## Nb5Fe (space group P4/mmm)
r²SCAN+rVV10 results
density of states within about 0.2 eV of the Fermi level: 1.003 states/eV per atom
spin polarisation near the Fermi level: 9.84 %
largest spin moment on one atom: 2.060 μB